We ran PBEsol on HSE06 geometries on the point defect V_Zr in baddeleyite (ZrO₂) (charge -3, spin 1/2, about C1 symmetry, nucleus: Zr with 7 O at 1.92 to 2.32 Å, 2.12 Å from the atom with the most spin) (remark: this charge is never the stable one; the isotropic part lacks core polarization) and found that its axial hyperfine parameter b of ⁹¹Zr (defined by A∥ = a + 2b) is -1.75 MHz.